Cu2GeHgS3Te [Cm]
functional: the study of doping limits (r2SCAN, against HSE06's band edges)
CBM energy minus n-type Fermi-level pinning energy: 0.20 eV
p-type Fermi-level pinning energy above the valence-band maximum: -0.02 eV

Cs2TiGe3O9 [P63/m]
functional: DFT (r2SCAN)
enthalpy of formation: -2.22 eV atom⁻¹

CuAu-ordered Ga2AsP [P-4m2]
functional: r2SCAN+rVV10
elongation of the equilibrium crystal habit: 1.008
flatness of the equilibrium crystal shape: 1
area fraction of the dominant facet family in the Wulff shape: 65 %
surface energy weighted by Wulff facet area fractions: 0.95 J m⁻²
energy of formation of a 5 nm nanocrystal: -0.304 eV atom⁻¹
degree of sphericity of the equilibrium crystal habit: 0.92

KAu3Sn3 [Pmmn], (012) surface
functional: DFT (r2SCAN)
surface formation energy: 0.46 J m⁻²

ordered Hg0.2Cd0.8Te [I-4]
functional: DFT (r2SCAN)
r2SCAN electronic dielectric constant: 8.41

In7AlSb8 [F-43m], Sn on Sb's site
functional: the study of a defect (r2SCAN+rVV10, against HSE06's band edges)
ΔEf of the defect at midgap under optimal growth conditions for its formation: 0.39 eV
defect formation energy E_f (most stable site, EF at mid-gap, growth conditions favoring the defect): 0.39 eV

Cu2HgSnTe4 [I-42m]
functional: r2SCAN+rVV10
calculated Eg: 0.00 eV

olivine Mg2O4Si
functional: DFT (PBEsol)
bulk modulus: 125 GPa
measured: bulk modulus = 128 GPa (forsterite, ultrasonic)